Computed values

melt-quenched amorphous InGaZnO₄ (quench rate 3 K/ps), Ga atom (bonded to 5 O; 3.43 Å from the defect) at an O vacancy (charge 0; the missing O was bonded to 3 In; nearest metals In at 1.9 Å, In at 2.0 Å, In at 2.1 Å, Zn at 2.9 Å and Ga at 3.4 Å) | DFT-r2SCAN (remark: not checked against measurements; a learned potential made the glass; with the core hole its sign may differ) | Ga 1s XPS binding energy shift (initial-state approximation) referenced to the mean of all Ga sites in the defect-free film 0.28 eV | Ga 1s binding energy shift without final-state effects, relative to the same atom in the absence of the defect 0.05 eV